First-principles data

| crystal | space group | case | method | remark | result |
|---|---|---|---|---|---|
| o-HfO2 | Pca21 | W-on-Hf substitution, minimum-energy configuration at every charge state | HSE06 | the supercell may bias an open shell's anisotropy; not checked against measurements | formation energy relative to the unstrained crystal at -1.5% hydrostatic volume strain, defect charge 0 -52 meV; formation energy relative to the unstrained crystal at +1.5% hydrostatic volume strain, defect charge 0 53 meV; E_form(ε_biax = -2%) − E_form(ε_biax = 0), (001) plane, q = 0 -109 meV; E_form(ε_biax = +2%) − E_form(ε_biax = 0), (001) plane, q = 0 95 meV; ΔE_f (q = 0) at -1% strain under uniaxial stress along [100] -24 meV; ΔE_f (q = 0) at +1% strain under uniaxial stress along [100] 21 meV |
| diamond cubic Si | - | substitutional Pt atom, minimum-energy configuration at every charge state | HSE06 | - | formation energy change ΔE_form at the VBM for defect charge +2 and a -1.5% hydrostatic change in cell volume -5 meV; formation energy change ΔE_form at the VBM for defect charge +2 and a +1.5% hydrostatic change in cell volume 6 meV |
| 4H-SiC | - | complex formed by a B-on-C substitution and a F-on-C substitution, minimum-energy configuration at every charge state | HSE06 | not checked against measurements | formation energy relative to the unstrained crystal at -1.5% hydrostatic volume strain, defect charge 0 190 meV; formation energy relative to the unstrained crystal at +1.5% hydrostatic volume strain, defect charge 0 -192 meV; E_form(ε_biax = -2%) − E_form(ε_biax = 0), (001) plane, q = 0 251 meV; E_form(ε_biax = +2%) − E_form(ε_biax = 0), (001) plane, q = 0 -394 meV; change in defect formation energy at -1% strain under uniaxial stress along [100] for charge state 0, most favorable orientation -96 meV; change in defect formation energy at +1% strain under uniaxial stress along [100] for charge state 0, most favorable orientation -155 meV |